DFT results

Calculations on the etch reaction HfF4(s) + 2 CH3CN(g) → HfF4(CH3CN)2(g) of crystalline HfF₄ (space group C2/c) with HSE06-D3(BJ)//r2SCAN+rVV10 (remark: only r2SCAN+rVV10 has a lab check's verdict) yield a net reaction energy per atom removed of 1.13 eV.

Calculations on a surface Hf atom (bonded to 3 O and 4 F, and to O of the adsorbate; 2.2 Å below the adsorbate-free surface's top heavy atom) beside intact adsorbed O3 on fluorinated m-HfO₂(1̄11) slab with 18.3 F atoms per nm² of surface (surface concentration Γ = 0.76 nm⁻²) with HSE06 ΔSCF on r2SCAN+rVV10 geometries (remark: its lab check passed, but had no case like this; the surface is metastable, as it has a lower form; its calibration, in a metal, may not carry over; less sure for a transition metal in a compound) yield a Hf 4f7/2 BE (vs. E_vac of the adsorbate-free surface, one-point calibration to experiment) of 25.03 eV.